interstitial oxygen close to the interface of o-Hf0.5Zr0.5O2(100) with amorphous Al2O3, 0.6 Å into the orthorhombic Hf0.5Zr0.5O2 from interface 1, bonded to 1 Al + 1 Hf + 1 O + 1 Zr at charge +2, bonded to 1 Al + 1 Hf + 1 Zr at charge -2, Fermi level at the VBM of orthorhombic Hf0.5Zr0.5O2, against O2 molecules / r²SCAN (remark: one site in one model; not checked against measurements) / formation energy of the defect with charge q = +1: 0.63 eV / formation energy of the defect with charge q = 0: 1.08 eV
a Ge vacancy near the interface of HfO2/SiO2 on Si0.75Ge0.25(001) strained to Si, 7.3 Å into the Si0.75Ge0.25 from interface 4, the lower (001) face of Si0.75Ge0.25 against SiO2, at a site bonded to 1 Ge + 3 Si, Fermi level at the VBM of Si0.75Ge0.25, against Ge / HSE06 (remark: one site in one model; the defect moves or rebonds away from this site; not checked against measurements) / formation energy of the defect with charge q = 0: 3.41 eV
atomic H adsorbed on Ru(10-15) precovered with 2.2 tmm per nm², 1.35 nm² cell, tmm: trimethylenemethane / r2SCAN+rVV10//rev-vdW-DF2 (remark: the same calculation in rev-vdW-DF2 missed its lab check on clean surfaces; the layer rearranges into a lower form than its reference; the layer has a lower arrangement that the search missed; the search may have missed a lower arrangement of the layer) / H2(g)-referenced formation energy: -0.78 eV / change in adsorption energy relative to the clean surface (positive = weaker binding): -0.03 eV
P on the Si site near the interface of Si4O5N2 on Si(001), 1.6 Å into the amorphous Si4O5N2 from interface 2, at a site bonded to 1 N + 3 O, Fermi level at the VBM of Si, against black P and Si / HISS (remark: one site in one model; not checked against measurements) / formation energy of the defect with charge q = +1: 2.12 eV
H-occupied O vacancy in amorphous In-La oxide with In:La = 5:1, averaged over sites, Fermi level at E_C, chemical potentials from ½O2 and ½H2 / HISS (remark: a learned potential made the glass; not checked against measurements; some of its traps are shallow in r2SCAN, and may ionise in a larger cell) / formation energy at charge -1: 4.62 eV
Ni(CH2CHCH2)Cp adsorbed on Ni/Si-terminated NiSi(111) precovered with 4.3 I per nm², surface cell area 1.16 nm² / r2SCAN+rVV10//rev-vdW-DF2 (remark: the same calculation in rev-vdW-DF2 missed its lab check on clean surfaces) / formation energy relative to gaseous Ni(CH2CHCH2)Cp: -0.99 eV
Cl_i in a-In-Ga-O (In:Ga = 1:5), mean over sites, E_F = E_CBM, vs. ½Cl2 / HSE06 (remark: a learned potential made the glass; not checked against measurements) / formation energy at charge -1: -0.85 eV
BH2 adsorbed on the Mo(110) surface with 2.3 preadsorbed Cp ligands per nm², surface cell area 1.75 nm² / rev-vdW-DF2 (remark: this method missed its lab check on clean surfaces) / formation energy (reference species: BH3(g), H2(g)): -2.53 eV